low-density amorphous structure of InGaZnO4 at 5.24 grams per cubic centimetre, O atom (bonded to 2 In and 1 Ga; 2.94 Å from the defect) at interstitial H (charge -1; as a hydroxyl; nearest metals Zn at 2.7 Å, In at 2.7 Å, Ga at 3.0 Å, Ga at 3.1 Å and In at 3.2 Å) / LAK on r²SCAN geometries (remark: such values missed their lab check; a learned potential made the glass; metals trap two of the electrons, and in HSE06 such forms are almost never as stable as charge +1; includes a lasting rearrangement of the glass) / ¹⁷O quadrupole coupling C_Q (eQV_zz/h) 4.73 MHz